Computed values

## Cu1 La1 Si2 Zn4 (P4/mmm)
r2SCAN results
bulk modulus: 92 GPa

## Ba2 Hf1 Se6 Ti1 (Cm)
r²SCAN+rVV10 results
density: 5.96 g/cm³
energy above competing phases: 27 meV/atom
cohesive energy: 5.06 eV/atom

## Cd2 Cs1 F6 K1 (Pmc21)
HSE06 results
calculated least direct gap: 5.38 eV

## Fe3 Ni1 W2 (P63/mmc)
PBE results
density: 13.30 g/cm³
energy above competing phases: 27 meV/atom
cohesive energy: 6.07 eV/atom
states at Fermi level: 0.81 per eV per atom

## Cr7 Fe3 O16 (P1)
r²SCAN+U results
largest atomic moment: 3.91 μB
magnetisation: 0.63 T
lead of parallel spins over the best other order: -78 meV per magnetic atom

## Hg5Br3Cl (Cm)
HSE06 results
calculated least direct gap: 2.54 eV

## Pb2HfTiO6 (R3m)
HSE06 results
calculated band gap: 3.9 eV

## Ca3 Cu2 Sr1 (Amm2)
r2SCAN results
calculated band gap: 0.0 eV

## PdAs2 (Pa-3)
PBE results
density: 7.60 g/cm³
energy above competing phases: -76 meV/atom
cohesive energy: 3.54 eV/atom
states at Fermi level: 0.21 per eV per atom
experiment: density 7.94 g/cm³ (pyrite, 298 K)

## BeV2O4 (I41/a)
r²SCAN+U results
energy of formation: -2.6 eV/atom

## Gd1 Hg3 (P63/mmc)
r2SCAN results
largest atomic moment: 7.19 μB
magnetisation: 0.00 T
size of the spin polarisation at Fermi level: 0.0 %
lead of parallel spins over the best other order: -13 meV per magnetic atom

## As2 Cu3 Ge1 Mn3 (P-62m), double counting: fixed, kelvin: 600
PBEsol+DMFT at 600 K with a fixed double counting results
magnetic ions' share of the states at the poorer edge of the gap by DMFT, taken as 0 if there is no gap or a wide band sets it: 0.0 %